First-principles data

- silver beryllium tin sulfide Ag2BeSnS4 [I-4]: r²SCAN calculated band gap E_g 1.4 eV
- In4GeTe4 [I-4]: r²SCAN+rVV10 rigidity modulus 17 GPa, tensile modulus 44 GPa
- Sr3PbI8 [P63mc]: r²SCAN mean atomic volume 49 Å^3/atom
- NbIrSi [P-62m], (10-10) surface: r²SCAN surface energy σ 2.5 J m-2